{"compound": "SrAg2Al2", "space_group": "P4/nmm", "method": "r2SCAN", "formation energy per atom [eV per atom]": -0.26}
{"compound": "Hf2WSi2", "space_group": "P4/mbm", "method": "r2SCAN", "formation energy per atom [eV per atom]": -0.74}
{"compound": "La2ScAg", "space_group": "P4mm", "method": "r²SCAN+SOC", "remark": "doubtful: it includes the strain energy of another functional's geometry", "formation energy per atom [eV per atom]": -0.09}
{"compound": "MgTe", "space_group": "R-3m", "system": "2D sheet, 1-layer-thick film", "method": "rVV10", "formation energy per atom [eV per atom]": -0.71}
{"compound": "Cr2FeAl", "space_group": "F-43m", "method": "PBEsol", "remark": "doubtful", "formation energy per atom [eV per atom]": -0.06}
{"compound": "Ti2CF2", "space_group": "P-3m1", "system": "2D sheet, 1-layer-thick film", "method": "HSE06+D3(BJ)", "remark": "doubtful: it includes the strain energy of another functional's geometry", "formation energy per atom [eV per atom]": -2.21}
{"compound": "Zr8Cu2FeNi", "space_group": "P422", "method": "MACE-MPA-0 (machine-learned potential)", "formation energy per atom [eV per atom]": -0.16}
{"compound": "WS2", "space_group": "Pmn21", "method": "r²SCAN+D3(BJ)", "formation energy per atom [eV per atom]": -0.82, "experiment": "WS2 (P63/mmc): formation enthalpy -62 kcal/mol, or -0.896 eV/atom (298 K)"}
{"compound": "Hf2NiGe2", "space_group": "C2/m", "method": "LDA", "remark": "doubtful: it includes the strain energy of another functional's geometry", "formation energy per atom [eV per atom]": -0.76}
{"compound": "Ag2SnSSe2", "space_group": "Cmc21", "method": "PBEsol", "formation energy per atom [eV per atom]": -0.20}
{"compound": "YMn3AlGa3O12", "space_group": "R-3", "method": "PBEsol", "remark": "not the ground state", "formation energy per atom [eV per atom]": -2.16}
{"compound": "GdAgSi", "space_group": "P-62m", "method": "r2SCAN", "formation energy per atom [eV per atom]": -0.58}
{"compound": "IrNi5", "space_group": "Amm2", "method": "PBEsol", "formation energy per atom [eV per atom]": 0.05}
{"compound": "CsGaH4", "space_group": "Pnma", "method": "r2SCAN", "remark": "doubtful: two programs disagree under PBEsol", "formation energy per atom [eV per atom]": -0.28}
{"compound": "La4BiSbAsTe", "space_group": "P-1", "method": "PBEsol", "formation energy per atom [eV per atom]": -1.39}
{"compound": "Y2IrAuC", "space_group": "P4/mmm", "method": "HSE06", "formation energy per atom [eV per atom]": -0.82}
{"compound": "NiCuAl3", "space_group": "P3m1", "method": "MACE-MPA-0 (machine-learned potential)", "formation energy per atom [eV per atom]": -0.42}
{"compound": "AuAsTe", "space_group": "Cm", "method": "PET-OMAD-S (machine-learned potential)", "formation energy per atom [eV per atom]": -0.02}
{"compound": "In2MnTeO8", "space_group": "Cmmm", "method": "PBEsol", "formation energy per atom [eV per atom]": -1.41}
{"compound": "Sc2NS", "space_group": "P63/mmc", "method": "PET-MAD-S 1.6 (machine-learned potential)", "formation energy per atom [eV per atom]": -2.16}
{"compound": "Ti3Ir2NiGa2Si", "space_group": "Amm2", "method": "optB86b-vdW", "remark": "doubtful: it includes the strain energy of another functional's geometry", "formation energy per atom [eV per atom]": -0.79}
{"compound": "ordered Mo0.25W0.75O3", "space_group": "Cm", "method": "vdW-DF-C09", "remark": "doubtful: it includes the strain energy of another functional's geometry", "formation energy per atom [eV per atom]": -2.22}
{"compound": "Au2GaSn2", "space_group": "Cmc21", "method": "MS-B86bl", "remark": "doubtful: it includes the strain energy of another functional's geometry", "formation energy per atom [eV per atom]": -0.20}
{"compound": "As3Se2SCl3", "space_group": "R3", "method": "r²SCAN+D3(BJ)", "formation energy per atom [eV per atom]": -0.43}
{"compound": "ordered Cd0.8Hg0.2Te", "space_group": "Cm", "method": "vdW-DF3-opt2", "remark": "doubtful: it includes the strain energy of another functional's geometry", "formation energy per atom [eV per atom]": -0.31}
{"compound": "In3Cu2Co2Sb3", "space_group": "P3m1", "method": "PBEsol", "formation energy per atom [eV per atom]": -0.01}
{"compound": "Ga6Te4SeS", "space_group": "Cm", "method": "N12", "remark": "doubtful: it includes the strain energy of another functional's geometry", "formation energy per atom [eV per atom]": -0.40}
{"compound": "Sr2SbAsO6", "space_group": "C2/m", "method": "r2SCAN", "formation energy per atom [eV per atom]": -2.19}
{"compound": "ordered Hg0.5Zn0.5S", "space_group": "Pmn21", "method": "r²SCAN+D3(BJ)+SOC", "remark": "doubtful: it includes the strain energy of another functional's geometry", "formation energy per atom [eV per atom]": -0.64}
{"compound": "YbHg2", "space_group": "P6/mmm", "method": "PBEsol", "formation energy per atom [eV per atom]": -0.53}
{"compound": "TaWS3Te", "space_group": "Cm", "system": "2D sheet, 1-layer-thick film", "method": "r²SCAN+D3(BJ)", "formation energy per atom [eV per atom]": -0.78}
{"compound": "SrCaHgP2", "space_group": "Cmc21", "method": "vdW-DF3-opt2", "remark": "doubtful: it includes the strain energy of another functional's geometry", "formation energy per atom [eV per atom]": -0.92}